{"compound": "GaSiBr3", "space_group": "P2/m", "method": "r²SCAN+rVV10", "mean atomic volume [Å³/atom]": 30.2}
{"compound": "RbAcV2O6", "space_group": "P4/mmm", "method": "r²SCAN+U", "max. atomic moment [Bohr magnetons]": 0.70, "saturation magnetisation μ_0M_s [T]": 0.00, "energy by which FM order is favored over the best competing order [meV per magnetic atom]": -22.2}